{"formula": "NbSe5(0 1 0)", "sg": "Cmcm", "case": "2 Se termination above Se", "xc": "r²SCAN+rVV10", "work function Φ [eV]": 4.44}
{"formula": "ScMgPd2Ga2(10-10)", "sg": "P-3m1", "case": "PdGa termination above ScMg", "xc": "DFT (r2SCAN)", "work function Φ [eV]": 4.46}
{"formula": "SmRh3C(1 1 0)", "sg": "Pm-3m", "case": "2 Rh termination above SmRhC", "xc": "DFT (r2SCAN)", "work function Φ [eV]": 3.99}
{"formula": "Zr6MnSe2", "sg": "P-62m", "case": "(11-20) surface, ending in 2 Zr over MnSe2", "xc": "DFT (r2SCAN)", "work function Φ [eV]": 2.98}